We ran rev-vdW-DF2 on HfSSe in P3m1, no. 156 and found that its stiffness matrix element C33 is 39.46 GPa, its stiffness matrix element C44 is 11.54 GPa and its ν_VRH is 0.213.

We ran SevenNet-l3i5 (machine-learned potential) on Ni2Zn2BiAs in P4mm (remark: doubtful: it relaxed to a cell whose proportions differ from the given one's by over 8%) and found that its stiffness matrix element C44 is 23.63 GPa.

We ran PBE+U on CrSrSi3O9 in Cc, no. 9 and found that its net magnetic moment μ is 0.14 μ_B/atom.

We ran rev-vdW-DF2 on Ti2W2S7Se in Pm, no. 6 and found that its volume per atom is 19.0 Å³ per atom.

We ran Tersoff (force field) on SiO2 in Pna21 (-3% uniaxial strain along [001]) and found that its energy difference ΔE with respect to the unstrained lattice is 4.046 meV/atom and its tension-positive uniaxial stress is -2.675 GPa.

When the barium tin arsenide Ba3Sn2As4 in P21/c, no. 14 (ε_[001] = +3.6%, uniaxial) is calculated with GGA-PBEsol, the directionally averaged hole effective mass (harmonic mean) is 1.409 mₑ.

We ran PET-OMAD-S (machine-learned potential) on Pb2ScAsS6 in Fm-3m, no. 225 and found that its volume per atom is 22.0 Å³ per atom.

When TiZrSrBaO6 in F-43m, no. 216 is calculated with HSEsol, the theoretical VBM–CBM gap is 3.80 eV.